1. InGaZnO4 (amorphous, low density, 4.75 g/cm³), Ga atom (bonded to 4 O; 3.39 Å from the defect) at an O vacancy (charge +2; the missing O was bonded to 2 In and 1 Ga; nearest metals In at 1.9 Å, In at 2.5 Å, Ga at 2.7 Å, Ga at 3.4 Å and In at 3.8 Å): r2SCAN meta-GGA (remark: not checked against measurements; a learned potential made the glass; without the cell's charged background, about 0.2 eV higher per unit of positive charge; with the core hole its sign may differ) Ga 1s XPS binding energy shift (initial-state approximation) referenced to the mean of all Ga sites in the defect-free film -0.26 eV, initial-state ΔBE(Ga 1s) vs. the same atom without the defect -0.08 eV